Simulation summary

crystal, symmetry, case, method, remark, result
(11-20) CrN₄Ti₃ surface, R-3m, 5.9 Å slab, DFT-r2SCAN, -, net spin moment 0.4 μB/atom
Ag2ZnF5, Cmcm, "(001) surface, 5.3 Å film", SevenNet-l3i5 (machine-learned potential), -, surface formation energy 0.2 J/m²
BaTl2MoWO8, R3m, -, PBEsol+U, -, calculated band-gap energy 4.0 eV
(10-10) BPt surface, P-3m1, 15.9 Å slab, r²SCAN+SOC, -, density of states within about 0.2 eV of the Fermi energy 0.178 states/eV per atom
Ta5W4Zn, -, "(101) film, about 13 Å thick ({510} on the underlying cubic axes)", DFT-HSE06, -, calculated band-gap energy 0.0 eV
YAu3Ga2, C2/m, "(110) surface, 8.5 Å film", r²SCAN+SOC, doubtful: it includes the strain energy of another functional's geometry, surface formation energy 1.1 J/m²
(010) ordered PbSe₀.₈Te₀.₂ surface, Immm, 9.3 Å slab, DFT-r2SCAN, -, mean nearest-neighbour (NN) spacing 3.023 Å; slab thickness d between the centres of the outermost atoms 6.473 Å; shortest interatomic distance d_min 2.959 Å
F₆KMn₂Rb, I-42m, -, DFT-PBEsol, not the ground state, mass per unit volume 3.897 g/cc; mean nearest-neighbour (NN) spacing 2.269 Å; cell length a 5.943 Å; unit-cell parameter c 8.408 Å; average distance between K and its 12 nearest neighbours 2.972 Å; average distance between Rb and its 12 nearest neighbours 2.972 Å
Sr2Ir4SnSb3, P-4m2, "neutral Sr vacancy, 30-atom cell", DFT-PBEsol, -, density of states within about 0.4 eV of the Fermi energy 0.559 states/eV per atom
(10-10) Al₄Fe₃Mn₂ surface, P-3m1, 3.5 Å slab, HISS, -, vacuum work function 4.0 eV
AgHf₂Zn₂, P4/mbm, "neutral interstitial N, 30-atom supercell, elemental reference states", PET-OMAD-S (machine-learned potential), -, E_f -2.2 eV
I₂La₂O₈Sb₃Y, I4mm, -, DFT-r2SCAN, -, E_form -2.5 eV/atom
Sr2AuAl, R3m, -, BEEF-vdW, -, density of states within about 0.4 eV of the Fermi energy 0.850 states/eV per atom
(11-20) Cu₂LaO₄Y surface, P-3m1, 7.3 Å slab, DFT-r2SCAN, -, CBM depth below vacuum 1.5 eV
AgGaS₄Zn₂, -, "(100)-oriented slab, ~11 Å thick ({110} of the parent tetragonal lattice), outermost S replaced by Te", SOGGA, -, calculated band-gap energy 1.0 eV
(0001) BaMg₃ surface, P6₃/mmc, 5.4 Å slab, DFT-PBEsol, doubtful, vacuum work function 2.6 eV
NaLi3Mn2Br4Cl4, Pm, -, DFT-HSE06, -, aggregate shear-wave velocity V_S 1.927 km/s; Debye temperature Θ_D from the average sound velocity 223.4 K
(11-20) KPZn surface, P-6m2, 8.1 Å slab, DFT-PBEsol, -, calculated band-gap energy 1.2 eV
AlAs₂In₂P, I-4m2, "neutral missing In atom, 30-atom supercell, elemental reference states", DFT-PBEsol, -, E_f 3.8 eV
(110) Ru₃Ti₅ surface, P4/mmm, 8.6 Å slab, DFT (LDA), doubtful: it includes the strain energy of another functional's geometry, surface formation energy 2.7 J/m²
Ba2Pd4ZnAs3, P-4m2, -, DFT-HSE06, -, density of states within about 0.4 eV of the Fermi energy 0.383 states/eV per atom
Cs2GeBr6, Fm-3m, "(110) surface, 15.1 Å film", DFT-HSE06, -, mean nearest-neighbour (NN) spacing 2.773 Å; slab thickness d between the centres of the outermost atoms 15.02 Å; shortest interatomic distance d_min 2.452 Å
GeH₃K, Pm, -, DFT-HSE06, -, cell length a 7.392 Å; lattice parameter b 4.750 Å; unit-cell parameter c 5.387 Å
BaCa3Sn2Sb4, C2, -, DFT-PBEsol, -, mass per unit volume 5.412 g/cc; mean nearest-neighbour (NN) spacing 3.153 Å; cell length a 8.593 Å; lattice parameter b 9.259 Å; unit-cell parameter c 8.565 Å; conventional unit cell angle β 117.8 degrees
Y4PdCu2Zn, -, "(11-20) film, about 7 Å thick ({110} on the underlying cubic axes), with Au for the outermost Cu", DFT-HSE06, -, vacuum work function 3.4 eV
ordered HfS₁.₅Te₀.₅, Pm, "freestanding sheet, 1 monolayer", HSE06+D3, -, calculated lowest direct bandgap 0.708 eV
Ni₂Zr₅, C2/c, -, SevenNet-0 (machine-learned potential), -, lowest optical-branch frequency at the BZ center (negative for an imaginary mode) 45.51 cm^-1
Ba4MgCuGe4O14, P-4, -, DFT-PBEsol, doubtful, m_e* 6.35 m₀
(010) Br₂ClTl₃ surface, Immm, 13.0 Å slab, DFT-HSE06, -, valence band maximum below the vacuum level 5.9 eV
Zn2Ga2Al3, C2/m, "(100) surface, 22.8 Å film", DFT (LDA), doubtful: it includes the strain energy of another functional's geometry, surface formation energy 0.9 J/m²
C₃Si₂Ta, Cm, "neutral missing Si atom (site 4 of 4), 36 atoms/cell", DFT-PBEsol, doubtful: the cell isn't fully relaxed, density of states within about 0.4 eV of the Fermi energy 0.170 states/eV per atom
AlBaCu₂, P6₃/mmc, -, DFT-r2SCAN, -, density of states within about 0.2 eV of the Fermi energy 0.511 states/eV per atom